First-principles data

[Co(NCS)(H2O)5]⁺ in aqueous solution, octahedral, quartet, ligand bound by 1 N; ligand, in any protonation state: thiocyanate by B3LYP-D4/C-PCM with no outer waters -> bond length between Co and the ligand N atom 2.016 Å, length of the shortest Co–OH₂ bond 2.138 Å, greatest cobalt–oxygen bond length to an aqua ligand 2.158 Å